First-principles data

amorphous SiO2 surface with an OH density of 4.1 nm⁻², reaction Mo(CO)6 → Mo(CO)5* + CO at a full inhibitor layer of trimethoxy(propyl)silane (bound by Si(nPr)(OMe)3 + H* → SiC5H13O2* + CH4O; 2.8 per nm²), supercell area 1.45 nm², p_gas = 10 Pa by transition-state theory on HSE06-D3(BJ)//r²SCAN+rVV10 (remark: not checked against measurements; from a constrained structure, not a true saddle; one patch of a glass that a learned potential made; the slab has a lower form; with estimated vibrations) → log10 of the rate constant of the reaction from the adsorbed state in s⁻¹ (250 °C) -27.1